DFT results

## O-terminated diamond(111) contacted by PtSn₂
r²SCAN with HSE06 band edges results
remark: this method failed its lab check
electron Schottky barrier: 4.12 eV
hole Schottky barrier: 1.18 eV

## film of orthorhombic perovskite YScO₃(001) on tetragonal AlInP₂(100) [zincblende (110)]
r²SCAN+rVV10 with HSE06 band edges results
VBO (film relative to the substrate): -2.32 eV
CBO (film relative to the substrate): 1.80 eV

## interface of GaSb with Ga₀.₈₇₅Al₀.₁₂₅Sb, pseudomorphic on Al₀.₄₃₇₅Ga₀.₅₆₂₅Sb(001)
HSE06 + SOC results
CBO (second layer relative to the first layer): 0.068 eV
VBO (first layer relative to the second layer): 0.066 eV
computed bandgap of the first layer: 0.542 eV
computed bandgap of the second layer: 0.676 eV

## monoclinic Nb₂Se₃(101̄)/orthorhombic GeAsSe(001) stack
r²SCAN+rVV10 results
shortest distance across the interface: 3.40 Å
interfacial dipole shift: 0.09 eV

## film of cubic antiperovskite K₃AuO(110) on rhombohedral RbLaS₂(101̄4)
r²SCAN+rVV10 with HSE06 band edges results
VBO (film relative to the substrate): -0.48 eV
CBO (film relative to the substrate): -2.50 eV

## film of cubic SrTiO₃(100) on orthorhombic InSbS₃(001)
r²SCAN+rVV10 with HSE06 band edges results
VBO (film relative to the substrate): 1.36 eV
CBO (film relative to the substrate): 2.54 eV

## tetragonal TiAlN₂(001) [rock salt (100)]/α-Ta(100) stack
r²SCAN+rVV10 results
work of interfacial separation: 3.19 J/m^2
shortest distance across the interface: 2.33 Å
work function of the film minus that of the substrate: -2.27 eV

## interfacial antimony impurity on silicon lattice sites, ZrSi(001) on Si(111), incorporated dose: 0.49x10^14 at/cm2
r²SCAN results
remark: the Fermi level reaches a band edge; an idealized interface; this method failed its lab check
n-SBH shift relative to the undoped interface: -0.09 eV

## amorphous Y0.6Si0.4O1.24N0.31 on 4H-SiC
dielectric-dependent PBE0 results
remark: a learned potential made the glass
computed Eg,ins: 5.490 eV

## crystalline Ni₃Ta/Al₂O₃
r²SCAN results
remark: a learned potential made the glass; this method failed its lab check
effective metal work function: 4.273 eV

## film of chalcopyrite MgGeAs₂(001) on tetragonal CdSnP₂(100), coincidence cell 3
r²SCAN+rVV10 results
remark: not checked against measurements
VBO (film relative to the substrate): 0.18 eV
CBO (film relative to the substrate): 0.56 eV

## orthorhombic PdGe(011)/rhombohedral RbDyO₂(0001) stack
r²SCAN+rVV10 results
shortest distance across the interface: 3.57 Å
interfacial dipole shift: 3.16 eV

## cubic YPd₃(100)/face-centered cubic Rh(100) stack
r²SCAN+rVV10 results
work of interfacial separation: 3.81 J/m^2
shortest distance across the interface: 2.59 Å
work function of the film minus that of the substrate: -1.41 eV

## film of orthorhombic OsAs₂(010) on rhombohedral In₆WO₁₂(112̄0)
r²SCAN+rVV10 with HSE06 band edges results
VBO (film relative to the substrate): 1.37 eV
CBO (film relative to the substrate): -1.10 eV

## Ta(110) on BaO(110) (rock salt structure)
r²SCAN+rVV10 with HSE06 band edges results
electron Schottky barrier: -0.06 eV

## GaP(001) contacted by PtGe₂
r²SCAN with HSE06 band edges results
remark: this method failed a lab check: a barrier's change between two contacts on one III–V crystal; this method failed a lab check: a barrier's change between two nitrides or other such compounds on Si or Ge
electron Schottky barrier: 1.45 eV
hole Schottky barrier: 0.79 eV

## cubic GeTe(110)/orthorhombic BaMgF₄(010) stack
r²SCAN+rVV10 results
work of interfacial separation: 0.35 J/m^2
shortest distance across the interface: 3.25 Å
interfacial dipole shift: -0.06 eV

## LaScO3/SrSnO3 on LaScO3(001)
a dielectric-dependent hybrid + SOC results
VBO (first layer relative to the second layer): 0.590 eV
computed bandgap of the first layer: 6.168 eV
computed bandgap of the second layer: 4.255 eV

## Ni3Ti on amorphous Al2O3
r²SCAN results
remark: a learned potential made the glass; this method failed a lab check: effective work function on HfO₂
effective metal work function: 4.170 eV

## rhombohedral LiPb(101̄1)/h-YInO₃(101̄0) stack
r²SCAN+rVV10 results
shortest distance across the interface: 1.77 Å
interfacial dipole shift: -0.38 eV

## marcasite-type NiSb₂(010) on top of tetragonal SrMoO₄(001)
r²SCAN+rVV10 with HSE06 band edges results
remark: this method failed a lab check: a barrier's change between two metals on one substrate
electron Schottky barrier: 1.67 eV
hole Schottky barrier: 3.51 eV

## orthorhombic Ni₂Si(100)/orthorhombic GeSe(100) stack
r²SCAN+rVV10 results
shortest distance across the interface: 2.27 Å
interfacial dipole shift: 0.41 eV

## IrNi/HfO₂
r²SCAN results
remark: a learned potential made the glass
metal work function after separation from the dielectric: 4.630 eV
unrelaxed work of separation: 2.069 J/m^2

## c-BN(001) contacted by Mo₃Si
r²SCAN results
interface energy: 3.99 J/m^2